DFT results

r²SCAN gives Ag3 Al4 In1 Sr2 in P-4m2, No. 115 a mean atomic volume of 22.6 Å3/atom.
r²SCAN predicts that Ag1 F8 Ir1 Li2 in Cmmm, No. 65 has a mean atomic volume of 12.1 Å3/atom.
r²SCAN+rVV10 gives Na1 Nb1 Rb2 Se4 in Fddd, No. 70 a mean atomic volume of 34.3 Å3/atom.
r²SCAN gives O3 Se1 Tl1 in P2₁/c, No. 14 a mean atomic volume of 16.5 Å3/atom.